First-principles data

[transition-state theory on HSE06-D3(BJ)//r2SCAN+rVV10] amorphous HfO2 film surface with an areal OH density of 6.7/nm², reaction [C4H9S]* + HfCp2Cl2 → Cl* + [C4H9S]Hf(C5H5)2Cl (HfCp2Cl2 = dichlorobis(cyclopentadienyl)hafnium) at a full inhibitor layer of butanethiol (bound by BuSH + OH* → C4H9S* + H2O; 3.3 per nm²), A = 1.19 nm², P = 10 Pa (remark: not checked against measurements; an unconfirmed saddle; one patch of a glass that a learned potential made; with estimated vibrations): Arrhenius activation energy Ea with the adsorbed state as initial state, T = 250 °C = 0.81 eV, log10 of the rate constant from the adsorbed state in s⁻¹ at 250 °C = 3.6, decadic logarithm of the reverse reaction rate constant, k in s⁻¹, at 250 °C = 9.0, lg of the reactive collision probability at the surface at 250 °C = -6.9
[r2SCAN+rVV10] amorphous hydrogenated silicon carbonitride (a-SiCN:H) containing 39 at.% hydrogen (Si36N22C28H54 model), reaction Si-CH3 + CH3OH → Si-OCH3 + CH4 of one molecule with one Si-CH3 bond, for one 1.86 Å Si–C bond selected for low transition-state energy, attacked Si coordinated by 2 N and 2 C, leaving C by 3 H and 1 Si, at 110°, 111° and 112° to the breaking bond (remark: barely checked against measurements; the glass is a bond-switching model; probably about 0.2 eV too low, to judge by coupled cluster on molecules): ETS (vs. free gas + empty glass) = 1.21 eV, activation barrier ΔE‡ referenced to the molecule's most stable precursor state at the bond = 1.70 eV
[ωB97M-V//r2SCAN+rVV10] NH3 at the mono-Cl-terminated Ge(111) surface, one Cl per topmost Ge, intact molecule, surface coverage 0.80 nm^-2 (remark: not checked against measurements): adsorption energy, negative when adsorption is favourable = -0.12 eV
[ωB97M(2) with measured sublimation enthalpies] net deposition reaction MoOCl3 (g) + 3⁄2 H2 (g) -> Mo (s) + 1⁄2 O2 (g) + 3 HCl (g) (remark: the same calculation in ωB97M-V missed its lab check): reaction enthalpy ΔH at T = 298 K = 2.16 eV
[harmonic transition-state theory on r2SCAN+rVV10//rev-vdW-DF2] the reaction N2H4* + I* → NH2NH* + HI* on N/Ti-terminated TiN(100) (remark: the same calculation in rev-vdW-DF2 missed its lab check on barriers; a lower minimum lies just before the saddle): common logarithm of the rate constant of the forward reaction in s⁻¹ per site, at 200 °C and unit coverages = -3.1, common logarithm of the rate constant of the forward reaction in s⁻¹ per site, at 300 °C and unit coverages = -0.1, common logarithm of the rate constant of the forward reaction in s⁻¹ per site, at 400 °C and unit coverages = 2.0
[RPBE//r2SCAN+rVV10] Si(111) with one H bonded to every outermost Si atom, etch step H2O2(g) → H2O (near the surface, with no covalent bond to it) + O (on its neighbour Si and the site's own Si), with the surface's Si-Si (the named bond) parted (the first reaction of H2O2 near the Si-Si back bond of (*Si)3SiH), 1.15 nm^2 surface supercell (remark: r2SCAN+rVV10 missed its lab check on barriers; a structure isn't fully relaxed; another bond may react more easily): E(TS) − E(adsorbed state) = 1.01 eV, transition-state energy relative to the separated reactants = 1.16 eV, reverse barrier = 4.81 eV, overall barrier (largest rise from any state to a later one) = 1.16 eV
[r2SCAN+rVV10//rev-vdW-DF2] CH2CHI on Rh(111) (remark: the same calculation in rev-vdW-DF2 missed its lab check; some starts fell apart, so it may be short-lived; the slab's lower magnetic state isn't used): surface binding energy of the adsorbate, Eb (negative if bound) = -2.49 eV, formation energy relative to CH4(g), HI(g) and H2(g) = 0.71 eV
[ωB97M-V//ωB97X-D3(BJ)] electron-induced dipolar dissociation of gaseous RuI2(CO)2 into I⁻ and RuI(CO)2⁺ (remark: not checked against measurements): 0 K thermochemical limit for the reaction = 7.32 eV
[GGA-PBEsol] the Σ41 (540)[001] symmetric tilt grain boundary in CsCl-type IrAl (remark: not checked against measurements; a lower structure may exist; may depend on the cell's size): work of separation (W_sep) = 3.19 J/m2
[r2SCAN+rVV10] CoO (100) surface, no adsorbates, ligand transfer O* + SF4 → O-SF3* + F*, which hands F to a top Co atom (originally bonded to 5 O), 1.42 nm^2 surface supercell: QTAIM charge of the reacting Co atom in the transition state = 1.38 e, QTAIM charge of the reacting O atom in the transition state = -1.24 e, QTAIM charge of the reacting S atom in the transition state = 2.21 e, QTAIM charge of the reacting F atom in the transition state = -0.69 e
[LAK on r2SCAN geometries] F-43m InP with [Si_P] = 1.2×10²¹ cm⁻³ (6.25% of P sites), ordered neutral dopants, r2SCAN+rVV10 lattice parameters of the pristine host, spin-orbit coupling neglected (remark: the same calculation in HSE06 missed its lab check): theoretical Δ(EC − EV) of the pristine host with the same density p of jellium-compensated holes = 0.018 eV, optical band gap widening (undoped host, same hole concentration, jellium background) = 0.477 eV, optical effective mass m*_opt of the dopant-free host with as many holes and a uniform neutralizing background = 0.581 m₀, unscreened plasma frequency ħω_p (undoped host, same hole density, compensating jellium) = 1.71 eV
[r2SCAN with a full core hole] amorphous InGaZnO4 generated with a cooling rate of 270 K/ps, O atom (neighbours Ga at 1.95 Å (which has 4 O), Ga at 1.99 Å (5 O), Zn at 2.01 Å (4 O), In at 2.23 Å (5 O)), pristine structure from quench run 4, 1 eV line broadening, absolute energy scale set by the measured peak of ZnO (remark: such values missed their lab check; a learned potential made the glass): O K-edge absorption onset at a cross section of 0.25 Mb = 532.32 eV, centroid energy of the O K-edge absorption spectrum between 528 and 548 eV = 538.82 eV, O K-edge NEXAFS peak position (1st of 3) = 533.9 eV, energy of the 2nd of 3 maxima in the oxygen K-edge X-ray absorption spectrum = 539.8 eV, O K-edge absorption peak energy (3rd of 3 peaks) = 545.6 eV